Calculated properties

amorphous mixed oxide of indium, gallium and zinc in the atomic proportions 3:1:1, O atom (bonded to 3 In and 1 Zn at 2.02 to 2.33 Å), defect-free, quenched sample 5
functional: r2SCAN with semicore states
remark: such values missed their lab check; a learned potential made the glass
C_Q(¹⁷O): 4.86 MHz

amorphous indium-gallium oxide (3:1 In:Ga), O atom (bonded to 3 In and 1 Ga at 1.87 to 2.33 Å), defect-free, quenched sample 5
functional: r2SCAN with semicore states
remark: such values missed their lab check; a learned potential made the glass
C_Q(¹⁷O): -2.57 MHz

amorphous In-Ga-Zn oxide (In:Ga:Zn = 1:3:6), O atom (bonded to 2 Ga and 2 Zn at 1.88 to 2.28 Å), defect-free, quenched sample 6
functional: r2SCAN with semicore states
remark: such values missed their lab check; a learned potential made the glass
C_Q(¹⁷O): -2.70 MHz

amorphous gallium-zinc oxide (1:2 Ga:Zn), O atom (bonded to 2 Ga and 1 Zn; 3.56 Å from the defect) at an O vacancy with one H 3.8 Å away (charge -1; as H on metal; the missing O was bonded to 2 Ga and 1 Zn; the metals nearest to the vacant site are Zn at 1.7 Å, Ga at 1.8 Å, Zn at 2.1 Å, Zn at 2.4 Å and Zn at 2.8 Å)
functional: r2SCAN meta-GGA
remark: such values missed their lab check; a learned potential made the glass; metals trap two of the electrons, and in HSE06 such forms are almost never as stable as charge +1
C_Q(¹⁷O): 3.53 MHz
asymmetry parameter of the nuclear quadrupole interaction: 0.41

amorphous In-Ga-Zn oxide (In:Ga:Zn = 1:1:2), O atom (bonded to 2 In and 1 Ga; 3.67 Å from the defect) at interstitial H (charge -1; as a hydroxyl; nearest metals Zn at 2.5 Å, Zn at 2.5 Å, Zn at 2.7 Å, Ga at 2.8 Å and In at 3.1 Å)
functional: r2SCAN meta-GGA
remark: such values missed their lab check; a learned potential made the glass; it may ionize in a larger cell; metals trap two of the electrons, and in HSE06 such forms are almost never as stable as charge +1; includes a lasting rearrangement of the glass
C_Q(¹⁷O): 3.74 MHz
asymmetry parameter of the nuclear quadrupole interaction: 0.65

amorphous In-Zn oxide (In:Zn = 2:1), O atom (bonded to 3 In and 1 Zn at 1.93 to 2.55 Å), defect-free, quenched sample 3
functional: LAK on r2SCAN geometries
remark: such values missed their lab check; a learned potential made the glass
C_Q(¹⁷O): 2.74 MHz

amorphous Ga-Zn oxide (Ga:Zn = 1:1), O atom (bonded to 1 Ga and 2 Zn; 3.39 Å from the defect) at interstitial H (charge -1; as a hydroxyl; nearest metals Zn at 2.5 Å, Ga at 2.6 Å, Ga at 2.6 Å, Zn at 2.7 Å and Zn at 2.9 Å)
functional: HSE06 on r2SCAN geometries
remark: such values missed their lab check; a learned potential made the glass; metals trap two of the electrons
C_Q(¹⁷O): 3.82 MHz

amorphous mixed oxide of indium, gallium and zinc in the atomic proportions 1:3:2, O atom (bonded to 2 In, 1 Ga and 1 Zn; 3.36 Å from the defect) at interstitial H (charge -1; as H on metal; nearest metals Zn at 1.6 Å, Ga at 1.9 Å, Ga at 2.7 Å, Zn at 2.7 Å and Zn at 3.6 Å)
functional: HSE06 on r2SCAN geometries
remark: such values missed their lab check; a learned potential made the glass; usually not the lowest form at this charge
C_Q(¹⁷O): 3.50 MHz

amorphous gallium-zinc oxide (5:1 Ga:Zn), O atom (bonded to 3 Ga at 1.82 to 1.93 Å) (the higher in coupling of 2 such), defect-free, quenched sample 3
functional: r2SCAN with semicore states
remark: such values missed their lab check; a learned potential made the glass
C_Q(¹⁷O): 5.72 MHz

amorphous mixed oxide of indium, gallium and zinc in the atomic proportions 1:4:1, O atom (bonded to 1 In and 2 Ga; to 2 Ga without the defect; 3.13 Å from the defect) at an O vacancy holding one H (charge -1; as H on metal; the missing O was bonded to 3 Ga; nearest metals Ga at 1.5 Å, Ga at 2.1 Å, Ga at 2.4 Å, Ga at 3.7 Å and Ga at 3.8 Å)
functional: r2SCAN meta-GGA
remark: such values missed their lab check; a learned potential made the glass; metals trap two of the electrons, and in HSE06 such forms are almost never as stable as charge +1
C_Q(¹⁷O): 5.69 MHz
asymmetry parameter of the nuclear quadrupole interaction: 0.51

amorphous indium-zinc oxide (5:1 In:Zn), O atom (bonded to 3 In and 1 Zn; 3.93 Å from the defect) at interstitial H (charge -1; as a hydroxyl; nearest metals Zn at 2.4 Å, In at 2.6 Å, In at 2.6 Å, In at 2.7 Å and In at 2.9 Å)
functional: HSE06 on r2SCAN geometries
remark: such values missed their lab check; a learned potential made the glass; metals trap two of the electrons, and in HSE06 such forms are almost never as stable as charge +1; includes a lasting rearrangement of the glass
C_Q(¹⁷O): -2.22 MHz

amorphous indium-gallium oxide (1:2 In:Ga), O atom (bonded to 1 In and 2 Ga; 3.05 Å from the defect) at an O vacancy (charge +2; the missing O was bonded to 3 In and 1 Ga; nearest metals In at 2.3 Å, In at 2.3 Å, Ga at 2.5 Å, In at 2.9 Å and Ga at 3.6 Å)
functional: HSE06 on r2SCAN geometries
remark: such values missed their lab check; a learned potential made the glass; includes a lasting rearrangement of the glass
C_Q(¹⁷O): 5.67 MHz